Computed values

## Sn2GeSi4 (space group R3m)
DFT-PBE results
density of states within about 0.4 eV of the Fermi level: 0.145 states/eV per atom

## Ti2ZrMoS8 (space group C2/m)
DFT-PBE results
density of states within about 0.4 eV of the Fermi level: 0.405 states/eV per atom

## MoTi2VO8 (space group Cmm2)
revPBE results
density of states within about 0.4 eV of the Fermi level: 0.362 states/eV per atom
spin polarisation near the Fermi level: 75.37 %
largest spin moment on one atom: 1.393 μB

## Mn5Si3 (space group P63/mcm), under biaxial strain of +3% in the (0001) plane
DFT (r2SCAN) results
density of states within about 0.4 eV of the Fermi level: 0.964 states/eV per atom
energy relative to the unstrained cell: 30.89 meV/atom
mean in-plane stress, positive in tension: 14.80 GPa

## NbW2MoS8 (space group P3m1), at 2 GPa
PBE+D3(BJ) results
remark: doubtful
density of states within about 0.4 eV of the Fermi level: 0.186 states/eV per atom

## Zr2CN (space group P4/mmm), ordered, space group P4/mmm, 22% unlike pairs
RPBE results
density of states within about 0.4 eV of the Fermi level: 0.259 states/eV per atom

## L12 Fe3Pd (space group Pm-3m), no spin
DFT-PBEsol results
density of states within about 0.4 eV of the Fermi level: 1.867 states/eV per atom
energy relative to the ferromagnetic start: 224.9 meV per Fe atom

## TaCoCu (space group Cmcm), applied [001]–[010] shear of +3%
DFT-PBEsol results
density of states within about 0.4 eV of the Fermi level: 1.193 states/eV per atom
spin polarisation near the Fermi level: -3.18 %
largest spin moment on one atom: 0.843 μB
energy relative to the unstrained cell: 2.855 meV/atom
shear stress: 2.405 GPa

## β-Ag2Te (space group P21/c), under biaxial strain of -0.8% in the (010) plane
DFT-PBE results
remark: doubtful
density of states within about 0.4 eV of the Fermi level: 0.077 states/eV per atom

## Pd2PtCo3O6 (space group C2/m), at 10 GPa
WC results
density of states within about 0.4 eV of the Fermi level: 0.281 states/eV per atom

## GeSi2Sb4 (space group P21/m)
DFT-PBEsol results
density of states within about 0.4 eV of the Fermi level: 0.326 states/eV per atom

## NbW3Se8 (space group P-6m2), under biaxial strain of +1% in the (0001) plane
rVV10 results
density of states within about 0.4 eV of the Fermi level: 0.248 states/eV per atom
energy relative to the unstrained cell: 2.649 meV/atom
mean in-plane stress, positive in tension: 1.905 GPa